Calculated properties

Compound  Symmetry  Case  Functional  Remark  Result  measured
NiPd$_{2}$Se  #63  (201) surface plane, no spin  r²SCAN  -  workfunction 4.93 eV  -
TiFeAl  #63  (112) surface plane  PBEsol  -  surface energy γ 2.29 J/m2  -
Co$_{2}$FeSe$_{3}$  #11  -  r²SCAN+rVV10  -  E$_{f}$ -0.29 eV/atom  -
Au2SnMoS6  P1  -  r²SCAN+rVV10  -  E$_{f}$ -0.45 eV/atom  -
Cu2Si2O7  R3  -  r²SCAN+U  the magnetic order is undecided  net magnetization 0.18 Bohr magnetons per atom  -
MoAgAsS  #31  -  r²SCAN+rVV10  -  bulk elastic modulus 103 GPa  -
Mn$_{4}$SiO$_{10}$  #113  -  r²SCAN+U  -  bulk elastic modulus 260 GPa  -
Nb$_{3}$Rh$_{2}$As$_{2}$  #62  -  r²SCAN+rVV10  -  volume 15.7 Å³/atom  -
MnPdBe  #123  -  r²SCAN  -  bulk elastic modulus 130 GPa  -
AlSi$_{3}$C$_{3}$N  #160  -  r²SCAN  -  bulk elastic modulus 222 GPa  -
WBi  #176  -  r²SCAN+rVV10  -  E$_{f}$ 0.55 eV/atom  -
Sn$_{2}$O$_{4}$Se  #8  -  r²SCAN+rVV10  -  density 6.19 g/cm^3; energy relative to competing phases 67 meV per atom; cohesive energy (E$_{coh}$) 4.61 eV/atom; DOS at E$_{F}$ 0.06 per eV per atom  -
Al$_{2}$SnO$_{4}$  #14  no spin  r²SCAN+rVV10  -  calculated minimum direct band gap 2.80 eV  -
anhydrite (calcium sulfate)  #63  -  r²SCAN  -  bulk elastic modulus 69 GPa  bulk modulus 54.9 GPa (anhydrite, single crystal, 298 K, adiabatic)
Y2Tc2O7  Fd-3m  -  HSE06  -  calculated electronic band gap 2.86 eV  -
Ca$_{2}$MoCu  #51  -  r²SCAN  -  volume 27.5 Å³/atom  -
boron trioxide  #199  -  r²SCAN  -  net magnetization 0.00 Bohr magnetons per atom  -
Mn3Al10  P63/mmc  -  r²SCAN  -  density 3.75 g/cm^3; cohesive energy (E$_{coh}$) 3.72 eV/atom; DOS at E$_{F}$ 0.333 per eV per atom  density 3.708 g/cm³ (X-ray)
KLiLa$_{5}$MoTc$_{4}$O$_{18}$  #1  (1$\bar{1}$3) surface plane  r²SCAN  -  surface energy γ 1.35 J/m2  -
Zr3Mn2RuO  F-43m  -  a learned potential, on a structure that the potential relaxed and DFT didn't  -  volume after relaxation with a machine-learning interatomic potential instead of DFT 15.13 Å³/atom; formation energy from a machine-learning potential on its own relaxed structure without DFT relaxation -1.057 eV/atom; ΔE$_{MLIP}$ vs. competing phases (MLIP-relaxed, not DFT-relaxed) 61 meV per atom  -
ZnCrTiSe$_{3}$S  #129  -  r²SCAN+rVV10  -  E$_{f}$ -0.84 eV/atom  -
LuCo$_{3}$Cr$_{4}$O$_{12}$  #204  (100) surface plane  r²SCAN  -  E$_{vac}$ − E$_{VBM}$ 4.80 eV  -
TiGe  #62  no spin  r²SCAN  -  density 6.28 g/cm^3; cohesive energy (E$_{coh}$) 4.91 eV/atom; DOS at E$_{F}$ 0.218 per eV per atom  TiGe (orthorhombic, Pmm2): density 5.86 g/cm³
SrAg$_{2}$S$_{2}$  #141  -  HSE06  -  calculated electronic band gap 3.03 eV  -
NbMoSn$_{2}$  #65  -  r²SCAN  -  E$_{f}$ 0.01 eV/atom  -
Cr5B  P-3m1  -  r²SCAN  -  maximum magnetic moment on an individual atom 2.07 μ_B; saturation magnetization 0.52 T; magnitude of the spin polarization at the Fermi level 100 %  -
Sc3VO6  R-3  -  r²SCAN+U  -  density 4.07 g/cm^3; energy relative to competing phases 3 meV per atom  -
ScNi$_{2}$Pd$_{4}$  #65  double counting: fixed, bands: pbesol, kelvin: 600  PBEsol+DMFT at 600 K with a fixed double counting  -  magnetic-ion character at the poorer band edge in DMFT, set to 0 if gapless or if a wide band determines the gap 0.00 %  -
ZrSiSe$_{4}$  #14  -  r²SCAN+rVV10  -  density 4.63 g/cm^3; energy relative to competing phases 6 meV per atom; cohesive energy (E$_{coh}$) 4.63 eV/atom  -
ScMo$_{3}$O$_{6}$  #206  -  r²SCAN+U  -  net magnetization 0.00 Bohr magnetons per atom  -
Gd2MoO5  C2/m  -  r²SCAN  -  density 7.45 g/cm^3; energy relative to competing phases 22 meV per atom; cohesive energy (E$_{coh}$) 6.65 eV/atom  -
Nb$_{4}$C$_{3}$N  #194  -  r²SCAN  -  bulk elastic modulus 312 GPa  -